Calculated properties

[r2SCAN meta-GGA] V2Rh3Pd (space group Cmmm, No. 65) (remark: metallic, and in good metals electrons carry most of the heat): bulk modulus divided by modulus of rigidity = 2.05, longitudinal wave speed c_L = 6.18 km s⁻¹, speed of sound (transverse waves) = 3.36 km s⁻¹, average elastic wave velocity v_m = 3.74 km s⁻¹, T_Debye = 466 K, minimum lattice thermal conductivity κ_min = 1.3 W m⁻¹ K⁻¹
[r2SCAN meta-GGA] Bi2ScAlO6 (space group P2_1/c, No. 14): bulk modulus divided by modulus of rigidity = 2.32, longitudinal wave speed c_L = 5.92 km s⁻¹, speed of sound (transverse waves) = 3.10 km s⁻¹, average elastic wave velocity v_m = 3.46 km s⁻¹, T_Debye = 451 K, minimum lattice thermal conductivity κ_min = 1.3 W m⁻¹ K⁻¹
[r2SCAN meta-GGA] LiSr2InGe2 (space group Pnma, No. 62): bulk modulus divided by modulus of rigidity = 1.24, longitudinal wave speed c_L = 4.26 km s⁻¹, speed of sound (transverse waves) = 2.66 km s⁻¹, average elastic wave velocity v_m = 2.93 km s⁻¹, T_Debye = 297 K, minimum lattice thermal conductivity κ_min = 0.62 W m⁻¹ K⁻¹
[r2SCAN+rVV10] C14H14N4O4 (space group P-1, No. 2): bulk modulus divided by modulus of rigidity = 2.03, longitudinal wave speed c_L = 4.57 km s⁻¹, speed of sound (transverse waves) = 2.49 km s⁻¹, average elastic wave velocity v_m = 2.78 km s⁻¹, T_Debye = 398 K, minimum lattice thermal conductivity κ_min = 1.2 W m⁻¹ K⁻¹
[r2SCAN meta-GGA] MgAl2TeO6 (space group C2/c, No. 15): bulk modulus divided by modulus of rigidity = 1.76, longitudinal wave speed c_L = 6.65 km s⁻¹, speed of sound (transverse waves) = 3.78 km s⁻¹, average elastic wave velocity v_m = 4.20 km s⁻¹, T_Debye = 554 K, minimum lattice thermal conductivity κ_min = 1.5 W m⁻¹ K⁻¹
[r2SCAN meta-GGA] Y2RuAg2 (space group I4/mmm, No. 139) (remark: metallic, and in good metals electrons carry most of the heat): bulk modulus divided by modulus of rigidity = 2.30, longitudinal wave speed c_L = 4.35 km s⁻¹, speed of sound (transverse waves) = 2.28 km s⁻¹, average elastic wave velocity v_m = 2.55 km s⁻¹, T_Debye = 277 K, minimum lattice thermal conductivity κ_min = 0.66 W m⁻¹ K⁻¹
[r2SCAN meta-GGA] Ca2CuAuAs2 (space group P-6m2) (remark: metallic, and in good metals electrons carry most of the heat): bulk modulus divided by modulus of rigidity = 1.83, longitudinal wave speed c_L = 4.31 km s⁻¹, speed of sound (transverse waves) = 2.42 km s⁻¹, average elastic wave velocity v_m = 2.70 km s⁻¹, T_Debye = 290 K, minimum lattice thermal conductivity κ_min = 0.66 W m⁻¹ K⁻¹
[r2SCAN meta-GGA] Ca2Mg2As3 (space group C2/m, No. 12): bulk modulus divided by modulus of rigidity = 1.50, longitudinal wave speed c_L = 5.26 km s⁻¹, speed of sound (transverse waves) = 3.13 km s⁻¹, average elastic wave velocity v_m = 3.46 km s⁻¹, T_Debye = 359 K, minimum lattice thermal conductivity κ_min = 0.78 W m⁻¹ K⁻¹
[r2SCAN+rVV10] Ba2Sn3Bi4 (space group P-1) (remark: metallic, and in good metals electrons carry most of the heat): bulk modulus divided by modulus of rigidity = 3.36, longitudinal wave speed c_L = 2.55 km s⁻¹, speed of sound (transverse waves) = 1.18 km s⁻¹, average elastic wave velocity v_m = 1.33 km s⁻¹, T_Debye = 120 K, minimum lattice thermal conductivity κ_min = 0.25 W m⁻¹ K⁻¹
[r2SCAN meta-GGA] SrRhSn3 (space group I4mm, No. 107) (remark: metallic, and in good metals electrons carry most of the heat): bulk modulus divided by modulus of rigidity = 2.78, longitudinal wave speed c_L = 3.84 km s⁻¹, speed of sound (transverse waves) = 1.89 km s⁻¹, average elastic wave velocity v_m = 2.12 km s⁻¹, T_Debye = 214 K, minimum lattice thermal conductivity κ_min = 0.49 W m⁻¹ K⁻¹
[r2SCAN meta-GGA] Sr6RhAg2 (space group P2_1/c, No. 14) (remark: metallic, and in good metals electrons carry most of the heat): bulk modulus divided by modulus of rigidity = 2.35, longitudinal wave speed c_L = 2.74 km s⁻¹, speed of sound (transverse waves) = 1.43 km s⁻¹, average elastic wave velocity v_m = 1.60 km s⁻¹, T_Debye = 141 K, minimum lattice thermal conductivity κ_min = 0.27 W m⁻¹ K⁻¹
[r2SCAN meta-GGA] La4InBi (space group C2/c, No. 15) (remark: metallic, and in good metals electrons carry most of the heat): bulk modulus divided by modulus of rigidity = 2.13, longitudinal wave speed c_L = 2.92 km s⁻¹, speed of sound (transverse waves) = 1.57 km s⁻¹, average elastic wave velocity v_m = 1.75 km s⁻¹, T_Debye = 161 K, minimum lattice thermal conductivity κ_min = 0.32 W m⁻¹ K⁻¹
[r2SCAN meta-GGA] Ba2AgSi3 (space group Fddd, No. 70): bulk modulus divided by modulus of rigidity = 1.40, longitudinal wave speed c_L = 4.71 km s⁻¹, speed of sound (transverse waves) = 2.85 km s⁻¹, average elastic wave velocity v_m = 3.15 km s⁻¹, T_Debye = 314 K, minimum lattice thermal conductivity κ_min = 0.65 W m⁻¹ K⁻¹
[r2SCAN+rVV10] orthorhombic barium iodide (space group Pnma, No. 62): bulk modulus divided by modulus of rigidity = 2.53, longitudinal wave speed c_L = 2.67 km s⁻¹, speed of sound (transverse waves) = 1.36 km s⁻¹, average elastic wave velocity v_m = 1.52 km s⁻¹, T_Debye = 131 K, minimum lattice thermal conductivity κ_min = 0.25 W m⁻¹ K⁻¹
[r2SCAN+U+rVV10] MoAs2O7 (space group P2_1/c, No. 14): bulk modulus divided by modulus of rigidity = 1.63, longitudinal wave speed c_L = 3.60 km s⁻¹, speed of sound (transverse waves) = 2.09 km s⁻¹, average elastic wave velocity v_m = 2.32 km s⁻¹, T_Debye = 287 K, minimum lattice thermal conductivity κ_min = 0.75 W m⁻¹ K⁻¹
[r2SCAN+rVV10] Mg3CdSe4 (space group P-43m): bulk modulus divided by modulus of rigidity = 3.14, longitudinal wave speed c_L = 4.33 km s⁻¹, speed of sound (transverse waves) = 2.05 km s⁻¹, average elastic wave velocity v_m = 2.30 km s⁻¹, T_Debye = 230 K, minimum lattice thermal conductivity κ_min = 0.53 W m⁻¹ K⁻¹
[r2SCAN+U] NiCoP2O7 (nickel cobalt pyrophosphate) (space group C2, No. 5): bulk modulus divided by modulus of rigidity = 2.49, longitudinal wave speed c_L = 7.40 km s⁻¹, speed of sound (transverse waves) = 3.79 km s⁻¹, average elastic wave velocity v_m = 4.24 km s⁻¹, T_Debye = 573 K, minimum lattice thermal conductivity κ_min = 1.7 W m⁻¹ K⁻¹
[r2SCAN meta-GGA] SrIr2Ga5 (space group Immm, No. 71) (remark: metallic, and in good metals electrons carry most of the heat): bulk modulus divided by modulus of rigidity = 2.09, longitudinal wave speed c_L = 3.62 km s⁻¹, speed of sound (transverse waves) = 1.96 km s⁻¹, average elastic wave velocity v_m = 2.19 km s⁻¹, T_Debye = 245 K, minimum lattice thermal conductivity κ_min = 0.59 W m⁻¹ K⁻¹
[r2SCAN meta-GGA] La2MnIr3Si4 (space group P-4m2, No. 115) (remark: metallic, and in good metals electrons carry most of the heat): bulk modulus divided by modulus of rigidity = 2.67, longitudinal wave speed c_L = 4.81 km s⁻¹, speed of sound (transverse waves) = 2.40 km s⁻¹, average elastic wave velocity v_m = 2.69 km s⁻¹, T_Debye = 307 K, minimum lattice thermal conductivity κ_min = 0.78 W m⁻¹ K⁻¹
[r2SCAN meta-GGA] Ta3GaN (space group Cmcm, No. 63) (remark: metallic, and in good metals electrons carry most of the heat): bulk modulus divided by modulus of rigidity = 2.28, longitudinal wave speed c_L = 5.17 km s⁻¹, speed of sound (transverse waves) = 2.72 km s⁻¹, average elastic wave velocity v_m = 3.04 km s⁻¹, T_Debye = 373 K, minimum lattice thermal conductivity κ_min = 1.0 W m⁻¹ K⁻¹
[r2SCAN meta-GGA] BaMgPd2Zn2 (space group P-3m1, No. 164) (remark: metallic, and in good metals electrons carry most of the heat): bulk modulus divided by modulus of rigidity = 2.76, longitudinal wave speed c_L = 3.72 km s⁻¹, speed of sound (transverse waves) = 1.84 km s⁻¹, average elastic wave velocity v_m = 2.06 km s⁻¹, T_Debye = 221 K, minimum lattice thermal conductivity κ_min = 0.53 W m⁻¹ K⁻¹
[r2SCAN meta-GGA] BaSr2Pt7B2 (space group R-3m, No. 166) (remark: metallic, and in good metals electrons carry most of the heat): bulk modulus divided by modulus of rigidity = 2.29, longitudinal wave speed c_L = 4.00 km s⁻¹, speed of sound (transverse waves) = 2.10 km s⁻¹, average elastic wave velocity v_m = 2.35 km s⁻¹, T_Debye = 268 K, minimum lattice thermal conductivity κ_min = 0.67 W m⁻¹ K⁻¹
[r2SCAN+U] SrCu3Mn4O12 (space group Im-3): bulk modulus divided by modulus of rigidity = 1.65, longitudinal wave speed c_L = 8.00 km s⁻¹, speed of sound (transverse waves) = 4.63 km s⁻¹, average elastic wave velocity v_m = 5.14 km s⁻¹, T_Debye = 722 K, minimum lattice thermal conductivity κ_min = 2.1 W m⁻¹ K⁻¹
[r2SCAN+U] Mn2PtO6 (space group P321, No. 150): bulk modulus divided by modulus of rigidity = 1.83, longitudinal wave speed c_L = 7.12 km s⁻¹, speed of sound (transverse waves) = 4.00 km s⁻¹, average elastic wave velocity v_m = 4.45 km s⁻¹, T_Debye = 623 K, minimum lattice thermal conductivity κ_min = 1.9 W m⁻¹ K⁻¹
[r2SCAN meta-GGA] Pd8Al2Sb (space group C2/m, No. 12) (remark: metallic, and in good metals electrons carry most of the heat): bulk modulus divided by modulus of rigidity = 3.83, longitudinal wave speed c_L = 4.39 km s⁻¹, speed of sound (transverse waves) = 1.93 km s⁻¹, average elastic wave velocity v_m = 2.18 km s⁻¹, T_Debye = 261 K, minimum lattice thermal conductivity κ_min = 0.74 W m⁻¹ K⁻¹
[r2SCAN meta-GGA] Mg3MoO6 (space group R-3, No. 148): bulk modulus divided by modulus of rigidity = 2.03, longitudinal wave speed c_L = 7.71 km s⁻¹, speed of sound (transverse waves) = 4.20 km s⁻¹, average elastic wave velocity v_m = 4.68 km s⁻¹, T_Debye = 631 K, minimum lattice thermal conductivity κ_min = 1.8 W m⁻¹ K⁻¹
[r2SCAN meta-GGA] Ca2MnPd7P3 (space group I-4m2) (remark: metallic, and in good metals electrons carry most of the heat): bulk modulus divided by modulus of rigidity = 2.86, longitudinal wave speed c_L = 5.04 km s⁻¹, speed of sound (transverse waves) = 2.46 km s⁻¹, average elastic wave velocity v_m = 2.77 km s⁻¹, T_Debye = 321 K, minimum lattice thermal conductivity κ_min = 0.84 W m⁻¹ K⁻¹
[r2SCAN meta-GGA] Ag6SeSF2 (space group P1, No. 1): bulk modulus divided by modulus of rigidity = 6.10, longitudinal wave speed c_L = 2.81 km s⁻¹, speed of sound (transverse waves) = 1.03 km s⁻¹, average elastic wave velocity v_m = 1.17 km s⁻¹, T_Debye = 131 K, minimum lattice thermal conductivity κ_min = 0.39 W m⁻¹ K⁻¹
[r2SCAN meta-GGA] Zr3MnPd12 (space group P4/mmm, No. 123) (remark: metallic, and in good metals electrons carry most of the heat): bulk modulus divided by modulus of rigidity = 2.16, longitudinal wave speed c_L = 5.20 km s⁻¹, speed of sound (transverse waves) = 2.78 km s⁻¹, average elastic wave velocity v_m = 3.11 km s⁻¹, T_Debye = 369 K, minimum lattice thermal conductivity κ_min = 0.95 W m⁻¹ K⁻¹
[r2SCAN+rVV10] Ag2HgSnS4 (space group I-42m, No. 121): bulk modulus divided by modulus of rigidity = 4.86, longitudinal wave speed c_L = 3.69 km s⁻¹, speed of sound (transverse waves) = 1.48 km s⁻¹, average elastic wave velocity v_m = 1.68 km s⁻¹, T_Debye = 173 K, minimum lattice thermal conductivity κ_min = 0.44 W m⁻¹ K⁻¹
[r2SCAN+rVV10] FrIBr2 (space group R-3m, No. 166): bulk modulus divided by modulus of rigidity = 1.90, longitudinal wave speed c_L = 2.11 km s⁻¹, speed of sound (transverse waves) = 1.18 km s⁻¹, average elastic wave velocity v_m = 1.31 km s⁻¹, T_Debye = 114 K, minimum lattice thermal conductivity κ_min = 0.21 W m⁻¹ K⁻¹
[r2SCAN meta-GGA] NiPdZnAl (space group P4mm, No. 99) (remark: metallic, and in good metals electrons carry most of the heat): bulk modulus divided by modulus of rigidity = 3.25, longitudinal wave speed c_L = 5.33 km s⁻¹, speed of sound (transverse waves) = 2.49 km s⁻¹, average elastic wave velocity v_m = 2.80 km s⁻¹, T_Debye = 356 K, minimum lattice thermal conductivity κ_min = 1.0 W m⁻¹ K⁻¹